DFT results

Q: What does RPBE give for an ordered alloy with Pb on 1 of 16 Ge sites in Ge (Fd-3m) (neutral Ge15Pb cell of symmetry F-43m, in shear on (111) along [11-2], other stresses relaxed)?
A: The shear stress (true) at 1.4% applied shear strain is 0.41 GPa, the shear stress (true) at 3.5% applied shear strain is 1.02 GPa, the shear stress (true) at 7% applied shear strain is 1.97 GPa, the shear stress (true) at 10.5% applied shear strain is 2.78 GPa, the shear stress (true) at 14% applied shear strain is 3.44 GPa and the shear stress (true) at 17.5% applied shear strain is 3.85 GPa.

Task: estimate the PBEsol result for cadmium sulfide (CdS) (F-43m, cubic) (sheared along [11-2] on (111), cell otherwise free to relax).
Answer: shear stress (true) at 1.4% applied shear strain 0.17 GPa, shear stress (true) at 3.5% applied shear strain 0.40 GPa, shear stress (true) at 7% applied shear strain 0.75 GPa, shear stress (true) at 10.5% applied shear strain 1.04 GPa, shear stress (true) at 14% applied shear strain 1.29 GPa and shear stress (true) at 17.5% applied shear strain 1.49 GPa

Q: What does RPBE give for ruthenium silicide (RuSi) (Pm-3m, cubic) (sheared along [-1-11] on (112), cell otherwise free to relax)?
A: The shear stress (true) at 1.4% applied shear strain is 1.58 GPa, the shear stress (true) at 3.5% applied shear strain is 4.10 GPa, the shear stress (true) at 7% applied shear strain is 8.65 GPa, the shear stress (true) at 10.5% applied shear strain is 12.8 GPa and the shear stress (true) at 14% applied shear strain is 15.3 GPa.

Task: estimate the PBEsol result for zinc telluride (ZnTe) (F-43m, cubic) (sheared along [-1-12] on (111), cell otherwise free to relax).
Answer: shear stress (true) at 1.4% applied shear strain 0.27 GPa, shear stress (true) at 3.5% applied shear strain 0.70 GPa, shear stress (true) at 7% applied shear strain 1.46 GPa, shear stress (true) at 10.5% applied shear strain 2.27 GPa, shear stress (true) at 14% applied shear strain 3.11 GPa and shear stress (true) at 17.5% applied shear strain 3.95 GPa

Task: estimate the r2SCAN result for a periodically ordered alloy containing 1 Al_Ga per 8 Ga lattice sites in gallium arsenide (GaAs) (F-43m, cubic) (neutral Ga7AlAs8 supercell, space group F-43m, (111)[11-2] shear, all other stress components relaxed).
Answer: shear stress (true) at 21% applied shear strain 5.45 GPa, shear stress (true) at 24.5% applied shear strain 5.89 GPa, shear stress (true) at 28% applied shear strain 6.17 GPa, shear stress (true) at 31.5% applied shear strain 6.34 GPa, shear stress (true) at 35% applied shear strain 6.34 GPa and shear stress (true) at 38.5% applied shear strain 6.34 GPa

Task: estimate the RPBE result for Pt2Si (I4/mmm) (in shear on (010) along [100], other stresses relaxed).
Answer: shear stress (true) at 1.4% applied shear strain 2.11 GPa, shear stress (true) at 2.4% applied shear strain 3.71 GPa, shear stress (true) at 3% applied shear strain 4.50 GPa, shear stress (true) at 3.5% applied shear strain 5.22 GPa and shear stress (true) at 3.9% applied shear strain 5.64 GPa

Q: What does r2SCAN give for titanium silicide (TiSi2) (P6222, hexagonal) (C40 structure, (0001)[-12-10] shear, all other stress components relaxed) (remark: past the first instability in r2SCAN)?
A: The shear stress (true) at 27% applied shear strain is 17.5 GPa, the shear stress (true) at 28% applied shear strain is 17.4 GPa, the shear stress (true) at 28.9% applied shear strain is 17.2 GPa, the shear stress (true) at 29.8% applied shear strain is 16.7 GPa and the shear stress (true) at 31.5% applied shear strain is 15.9 GPa.

Task: estimate the RPBE result for zirconium carbide (ZrC) (Fm-3m, cubic) (sheared along [1-10] on (110), cell otherwise free to relax).
Answer: shear stress (true) at 1.4% applied shear strain 2.33 GPa, shear stress (true) at 3.5% applied shear strain 5.78 GPa, shear stress (true) at 7% applied shear strain 11.3 GPa and shear stress (true) at 10.5% applied shear strain 16.1 GPa